the study of adsorption in BEEF-vdW (on RPBE's structures) gives the (201) surface of Pd5Ga2Si (space group Pbam) (slab: large) a BEEF-vdW error estimate for E_ads(H) of 0.12 eV, a BEEF-vdW error estimate for E_ads(S) of 0.14 eV and a BEEF-vdW error estimate for the adsorption energy of hydrogen relative to that of sulfur of 0.14 eV.
the study of adsorption in BEEF-vdW (on RPBE's structures) predicts that the (131) surface of TiV2C3 (space group C2/m) (slab: large) has a BEEF-vdW error estimate for E_ads(H) of 0.10 eV.
the study of adsorption in BEEF-vdW (on RPBE's structures) predicts that the (111) surface plane of cubic MoZn7 (space group Fm-3m, No. 225) has a BEEF-vdW error estimate for E_ads(H) of 0.11 eV, a BEEF-vdW error estimate for E_ads(Cl) of 0.18 eV and a BEEF-vdW error estimate for the adsorption energy of hydrogen relative to that of chlorine of 0.13 eV.
the study of adsorption in BEEF-vdW (on RPBE's structures) gives the (100) surface plane of cubic Zr3Hg (space group Pm-3n, No. 223) (slab: large) a BEEF-vdW error estimate for E_ads(H) of 0.08 eV.
the study of adsorption in BEEF-vdW (on RPBE's structures) predicts that the (131) surface plane of orthorhombic Ni2Ir (space group Cmcm, No. 63) has a BEEF-vdW error estimate for E_ads(H) of 0.08 eV, a Bayesian error estimate for the CO adsorption energy (BEEF-vdW) of 0.15 eV and a standard deviation of E_ads(H) − E_ads(CO) over the BEEF-vdW ensemble of 0.11 eV.
the study of adsorption in BEEF-vdW (on RPBE's structures) predicts that the (100) surface of Ta4SiTe4 (space group Pbam) has a BEEF-vdW error estimate for E_ads(H) of 0.08 eV.
the study of adsorption in BEEF-vdW (on RPBE's structures) gives the (10-11) surface of Ti3Nb3Sn2 (space group R32) a BEEF-vdW error estimate for E_ads(H) of 0.07 eV, a Bayesian error estimate for the OH adsorption energy (BEEF-vdW) of 0.24 eV and a standard deviation of E_ads(H) − E_ads(OH) over the BEEF-vdW ensemble of 0.19 eV.
the study of adsorption in BEEF-vdW (on RPBE's structures) gives the (102) surface plane of tetragonal MnCoAl2 (space group P4/mmm, No. 123) a BEEF-vdW error estimate for E_ads(H) of 0.06 eV, a BEEF-vdW error estimate for E_ads(S) of 0.12 eV and a BEEF-vdW error estimate for the adsorption energy of hydrogen relative to that of sulfur of 0.12 eV.